first-order saddle point on the gas-phase protolysis pathway from WOF4 + CH3SH to WO(CH3S)F3 + HF, along the singlet reaction coordinate | ωB97X-D3(BJ) | imaginary-mode wavenumber (magnitude): 841 cm^-1 | Hirshfeld fragment charge (first reactant): -0.19 e
the transition state of the gas-phase abstraction MoCl4 + SiCl3 → MoCl3 + SiCl4, quartet path | ωB97X-D3(BJ) | imaginary-mode wavenumber (magnitude): 140 cm^-1 | additional inter-reactant Mo–Si bond distance: 2.81 Å | Mo–Si Mayer BO (additional inter-reactant bond): 0.38 | Hirshfeld fragment charge (first reactant): -0.05 e | integrated spin density on the atoms of reactant 1: 2.73
transition state for gas-phase oxidative addition of PH3 to Rh(CH2CHCH2)(CO)2 to give RhH(CH2CHCH2)(PH2)(CO)2, along the singlet reaction coordinate | ωB97X-D3(BJ) | imaginary-mode wavenumber (magnitude): 43 cm^-1 | Hirshfeld fragment charge (first reactant): 0.04 e
TS for the abstraction VCl4 + CH3 → VCl3 + CH3Cl in the gas phase, reaction in the triplet state | ωB97X-D3(BJ) | imaginary-mode wavenumber (magnitude): 540 cm^-1 | additional inter-reactant V–C bond distance: 3.83 Å | V–C Mayer BO (additional inter-reactant bond): 0.15 | Hirshfeld fragment charge (first reactant): -0.09 e | integrated spin density on the atoms of reactant 1: 1.23
transition state of the gas-phase protolysis Pt(CH3)2CpCl + HCl → Pt(CH3)CpCl2 + CH4, step 2 of 2 along the singlet reaction coordinate | ωB97X-D3(BJ) | imaginary-mode wavenumber (magnitude): 130 cm^-1 | additional inter-reactant Pt–H bond distance: 2.11 Å | Pt–H Mayer BO (additional inter-reactant bond): 0.15 | Hirshfeld fragment charge (first reactant): 0.58 e
the transition state of the gas-phase protolysis RhCl3 + CH3SH → Rh(CH3S)Cl2 + HCl, triplet path | ωB97X-D3(BJ) | imaginary-mode wavenumber (magnitude): 268 cm^-1 | Hirshfeld fragment charge (first reactant): -0.14 e | integrated spin density on the atoms of reactant 1: 2.03
transition state of the gas-phase reaction HfCp2Cl2 + Si(OSiH3)3 → HfCp2Cl + SiCl(OSiH3)3, doublet path; second reactant: a molecular model of an E′ centre, which is a threefold Si with an unpaired electron; surface modeled: silica | ωB97X-D3(BJ) | imaginary-mode wavenumber (magnitude): 349 cm^-1 | additional inter-reactant Hf–Si bond distance: 4.00 Å | Hf–Si Mayer BO (additional inter-reactant bond): 0.17 | additional inter-reactant Cl–Si bond distance: 2.91 Å | Cl–Si Mayer BO (additional inter-reactant bond): 0.18 | Hirshfeld fragment charge (first reactant): 0.13 e
transition-state structure of the silylation Nb(N(CH3)2)5 + Si2H6 = Nb(N(CH3)2)4(SiH3) + SiH3N(CH3)2 in the gas phase, along the singlet reaction coordinate | ωB97X-D3(BJ) | imaginary-mode wavenumber (magnitude): 211 cm^-1 | additional inter-reactant Nb–H bond distance: 2.52 Å | Nb–H Mayer BO (additional inter-reactant bond): 0.16 | additional inter-reactant Nb–Si bond distance: 3.20 Å | Nb–Si Mayer BO (additional inter-reactant bond): 0.15 | Hirshfeld fragment charge (first reactant): 0.32 e
transition state in the aqueous oxidation of the Si-Si bond of SiH2(SiH3)-SiH3 (a cluster model of silicon) by H2O2 with H3O⁺, 3 further explicit waters, etchant at 1 mol/L, its parts already together, one-step oxidation; at this point: 2 Si-O bonds form, Si-Si breaks, O-O breaks and 2 H transfers | B3LYP-D4/C-PCM | abs(ν_imag): 451 cm^-1
first-order saddle point on the gas-phase protolysis pathway from SiH2IOH + H2O to SiH2(OH)2 + HI, along the singlet reaction coordinate | ωB97X-D3(BJ) | imaginary-mode wavenumber (magnitude): 87 cm^-1 | Hirshfeld fragment charge (first reactant): -0.27 e
first-order saddle point on the gas-phase protolysis pathway from SnCl3F + HF to SnCl2F2 + HCl, along the singlet reaction coordinate | ωB97X-D3(BJ) | imaginary-mode wavenumber (magnitude): 565 cm^-1 | Hirshfeld fragment charge (first reactant): 0.03 e
transition state of the gas-phase reaction Hf(MeCp)2(CH3)2 + Si(O)(OSiH3)2 → Hf(OSi(OSiH3)2(cyclo[C(CH3)CHCHCHCH]))(MeCp)(CH3)2, singlet path; second reactant: a molecular model of a silanone, which is an Si=O; surface modeled: silica | ωB97X-D3(BJ) | imaginary-mode wavenumber (magnitude): 119 cm^-1 | Hirshfeld fragment charge (first reactant): -0.04 e
first-order saddle point on the gas-phase protolysis pathway from GeHF3 + HF to GeF4 + H2, along the singlet reaction coordinate | ωB97X-D3(BJ) | imaginary-mode wavenumber (magnitude): 1228 cm^-1 | additional inter-reactant Ge–H bond distance: 1.86 Å | Ge–H Mayer BO (additional inter-reactant bond): 0.19 | Hirshfeld fragment charge (first reactant): 0.04 e
transition state for gas-phase oxidative addition of SiH2Cl2 to Pt(CH3)2(CO)2 to give Pt(SiH2Cl)(CH3)2Cl(CO)2, along the singlet reaction coordinate | ωB97X-D3(BJ) | imaginary-mode wavenumber (magnitude): 102 cm^-1 | Hirshfeld fragment charge (first reactant): 0.30 e
saddle point on the gas-phase ligand-exchange path from IrCl3 + SiH3N(CH3)2 to Ir(N(CH3)2)Cl2 + SiH3Cl, reaction in the triplet state | ωB97X-D3(BJ) | imaginary-mode wavenumber (magnitude): 166 cm^-1 | Hirshfeld fragment charge (first reactant): -0.11 e | integrated spin density on the atoms of reactant 1: 1.78
first-order saddle point on the gas-phase protolysis pathway from PtF6 + CH3SH to Pt(CH3S)F5 + HF, step 2 of 2 on the triplet surface | ωB97X-D3(BJ) | imaginary-mode wavenumber (magnitude): 182 cm^-1 | additional inter-reactant F–S bond distance: 2.22 Å | F–S Mayer BO (additional inter-reactant bond): 0.28 | additional inter-reactant F–H bond distance: 1.48 Å | F–H Mayer BO (additional inter-reactant bond): 0.18 | Hirshfeld fragment charge (first reactant): -0.67 e
the transition state of the gas-phase reaction CoCp2 + SiF(OSiH3)3 → CoCpF + Si(OSiH3)3(cyclo[CHCHCHCHCH]), quartet path; second reactant: a molecular model of a fluoride; surface modeled: silica | ωB97X-D3(BJ) | imaginary-mode wavenumber (magnitude): 64 cm^-1 | Hirshfeld fragment charge (first reactant): 0.34 e | integrated spin density on the atoms of reactant 1: 2.95
the transition state of the gas-phase oxidative addition Ir(Me-amd)(CO)2 + HI → IrH(Me-amd)I(CO)2, singlet path; Me-amd: N,N'-dimethylacetamidinate | ωB97X-D3(BJ) | imaginary-mode wavenumber (magnitude): 171 cm^-1 | Hirshfeld fragment charge (first reactant): 0.23 e
transition state on the gas-phase abstraction pathway from IrH(CO)4 + O to Ir(CO)4 + OH, reaction in the triplet state | ωB97X-D3(BJ) | imaginary-mode wavenumber (magnitude): 155 cm^-1 | Hirshfeld fragment charge (first reactant): 0.06 e | integrated spin density on the atoms of reactant 1: 0.20
the transition state of the gas-phase ligand exchange Sc(acac)3 + BH3 → ScH(acac)2 + BH2OC(CH3)(CHC(CH3)(O)), singlet path, step 2 of 2; acac: acetylacetonate | ωB97X-D3(BJ) | imaginary-mode wavenumber (magnitude): 517 cm^-1 | additional inter-reactant Sc–B bond distance: 2.91 Å | Sc–B Mayer BO (additional inter-reactant bond): 0.15 | Hirshfeld fragment charge (first reactant): 0.26 e
transition state of the gas-phase silylation Ni(tmeda)Cl2 + SiH2Cl2 → Ni(SiHCl2)(tmeda)Cl + HCl, singlet path; tmeda: tetramethylethylenediamine | ωB97X-D3(BJ) (remark: spin-contaminated) | imaginary-mode wavenumber (magnitude): 797 cm^-1 | additional inter-reactant Ni–H bond distance: 1.57 Å | Ni–H Mayer BO (additional inter-reactant bond): 0.33 | additional inter-reactant Cl–Si bond distance: 2.58 Å | Cl–Si Mayer BO (additional inter-reactant bond): 0.32 | Hirshfeld fragment charge (first reactant): 0.09 e
gas-phase protonolysis TS for Al(CH3)2Cl + CH3C(O)OH → Al(CH3C(O)O)(CH3)Cl + CH4, along the singlet reaction coordinate | ωB97X-D3(BJ) | imaginary-mode wavenumber (magnitude): 1143 cm^-1 | Hirshfeld fragment charge (first reactant): -0.06 e
the transition state of the gas-phase protolysis Rh(CH2CHCHCH2)Cp + CH3C(O)OH → Rh(CH2CHCHCH2)(CH3C(O)O) + CpH, singlet path | ωB97X-D3(BJ) | imaginary-mode wavenumber (magnitude): 1474 cm^-1 | Hirshfeld fragment charge (first reactant): 0.13 e
first-order saddle point on the gas-phase protolysis pathway from SiF4 + HN(CH3)2 to SiF3N(CH3)2 + HF, along the singlet reaction coordinate | ωB97X-D3(BJ) | imaginary-mode wavenumber (magnitude): 660 cm^-1 | Hirshfeld fragment charge (first reactant): -0.26 e